Task: estimate the PET-OMat-S (machine-learned potential) result for a neutral B vacancy in VB (Pnma) (32-atom cell, V-rich).
Answer: formation energy 1.3 eV

Task: estimate the GGA-PBEsol result for Pd6Ge2Sb (P31m).
Answer: density of states within about 0.4 eV of the Fermi level 0.236 states/eV per atom

Task: estimate the HISS result for PtSn2 (P2_1/c).
Answer: calculated band gap 0.0 eV

Q: What does PET-MAD-S 1.6 (machine-learned potential) give for a neutral missing Rh atom (site 1 of 3) in Sr2Rh4Sn3Bi (P-4m2) (30-atom cell, from the pure elements)?
A: The formation energy is 0.7 eV.

Q: What does PBEsol+U give for HfTiO4 (P2/c) (remark: doubtful: the cells may differ in a second way, such as a distortion that only some of them made, so their differences needn't come from the stated change)?
A: The calculated band gap is 3.6 eV.
Experiment gives HfTiO4 (orthorhombic, Pbcn) an optical gap of 3.42 eV (film, annealed, indirect allowed transition, XPS Hf:Ti 0.38:0.62, optical absorption).

Task: estimate the r²SCAN result for neutral antisite In on the Au sublattice (5-fold site) in Ca2Au3InAl4 (P-4m2) (30-atom cell).
Answer: mean outward shift of the defect site's first shell of neighbours 0.116 Å and largest shift of a host atom 0.274 Å

Task: estimate the HSE06+D3(BJ) result for SiSbS3 (R-3) (remark: doubtful).
Answer: refractive index at 589 nm 3.617

Task: estimate the LDA result for Te-site I in Cs6OTe2 (P-3) (1 in 6) (remark: doubtful: the moment doesn't fit the electron count, so bands are partly filled on this k-mesh).
Answer: net spin moment of the cell 0.748 μB and largest spin moment on one atom 0.004 μB

Task: estimate the MGGAC result for the (010) facet of LiMgInO3 (Imm2) (6.4 Å film).
Answer: ionization potential 5.7 eV

Q: What does r²SCAN give for As-site Se (4-fold site) in Na3Ca3AlAs4 (P6_3mc) (1 in 16)?
A: The lattice constant a is 9.417 Å, the lattice constant c is 7.157 Å, the mean distance from the doped site to its nearest neighbour is 2.649 Å and the change in volume per atom is 0.025 %.

Q: What does r2SCAN+rVV10 give for Si-site In in LaAu6Si2 (P4/mmm) (1 in 8)?
A: The density of states within about 0.4 eV of the Fermi level is 0.330 states/eV per atom.

Q: What does mBEEF give for a neutral missing Sr atom (8-fold site) in Sr2Au2Al (C2/m) (30-atom cell, from the pure elements) (remark: doubtful: it includes the strain energy of another functional's geometry)?
A: The formation energy is 1.6 eV.

Task: estimate the HSE result for the (100) facet of V3Ru4Ni (I4/mmm) (8.4 Å film).
Answer: work function 4.8 eV

Q: What does SOGGA give for the (110) facet of Ba2Bi2S5 (C2/m) (9.7 Å film) (remark: doubtful: it includes the strain energy of another functional's geometry)?
A: The surface energy is 0.4 J/m2.

Q: What does WC give for a neutral Rb interstitial in Rb2Li4SbBi (Pmm2) (32-atom cell, from the pure elements) (remark: doubtful: it includes the strain energy of another functional's geometry)?
A: The formation energy is 1.2 eV.

Q: What does LDA give for Cd-site In in Cd2SnBr6 (C2/m) (1 in 8)?
A: The net spin moment of the cell is 1 μB and the largest spin moment on one atom is 0.482 μB.

Task: estimate the GGA-PBEsol result for NaCuClI (P3m1).
Answer: lattice constant a 4.307 Å and lattice constant c 6.988 Å

Q: What does HSE12s give for Rh7Co (Fm-3m) (remark: not the ground state)?
A: The density of states within about 0.4 eV of the Fermi level is 0.708 states/eV per atom, the spin polarisation near the Fermi level is -0.72 % and the largest spin moment on one atom is 2.664 μB.

Task: estimate the PBEsol+D3 result for the (110) surface of Ba2AuSb (Fm-3m) (8.6 Å film) (remark: doubtful: it includes the strain energy of another functional's geometry).
Answer: surface energy 0.7 J/m2

Task: estimate the GGA-PBEsol result for Ti2Ni2Al (P4/mbm).
Answer: bulk modulus 162 GPa

Task: estimate the optB88-vdW result for As substituting for Si (site 1 of 3) in NbTi5Si6 (Immm) (1 in 12) (remark: doubtful: it includes the strain energy of another functional's geometry).
Answer: substitution energy -0.1 eV

Task: estimate the GGA-PBEsol result for a neutral missing La atom in LaGe5 (Immm) (24-atom cell, Ge-rich).
Answer: formation energy 2.2 eV

Task: estimate the HISS+SOC result for the (11-20) facet of InAsF6 (R-3) (15.2 Å film).
Answer: electron affinity 3.2 eV

Task: estimate the GGA-PBEsol result for Rh4Al9In3 (P1).
Answer: volume 17 Å³/atom

Task: estimate the PBEsol+D3 result for a sheet of La2GeI2 (P-3m1) (1 layer).
Answer: ionization potential 4.8 eV

Q: What does mBEEF give for the (010) facet of K2HSBr (P2_1/m) (14.4 Å film)?
A: The calculated smallest direct gap is 3.759 eV.

Q: What does BLYP give for the (001) facet of α-CsReO4 (I4_1/amd) (14.7 Å film)?
A: The electron affinity is 3.0 eV.

Q: What does DD-r2SCANH give for Pb5Ge3O11 (P3)?
A: The calculated widest gap near the Fermi level is 4.311 eV and the calculated gap between filled and empty levels is 4.311 eV.
As measured, it has a band gap of 3.2 eV (single crystal, approximate).

Task: estimate the r²SCAN result for Al-site Cd in Ga4AlAsSb4 (R3m) (1 in 4).
Answer: substitution energy 0.9 eV

Task: estimate the r2SCAN+rVV10 result for Al-site Ga (next to 6 Al and 6 Ta) in TiTa5Al2C4 (P3m1) (1 in 8).
Answer: substitution energy 0.1 eV

Task: estimate the MACE-MPA-0 (machine-learned potential) result for Zr-site W in ZrRuRhGa (F-43m) (1 in 8).
Answer: substitution energy 1.7 eV

Q: What does HSE give for Nb-site Sb (site 4 of 4) in ZrTaNb4N6 (P3m1) (1 in 16)?
A: The substitution energy is 7.1 eV.